First-principles data

Cd3Mn2SeTe4 (space group I-4m2) by HSE06 (remark: not the ground state) => net magnetic moment μ 1.00 μB per atom
Mg2CdZnTe4 (space group Cm), under uniaxial strain of +1.5% in the [010] direction by r2SCAN => lowest optical phonon frequency at Γ (imaginary shown as negative) 36.54 cm⁻¹, mean clamped-ion dielectric constant 6.125, direction-averaged n(0) 2.475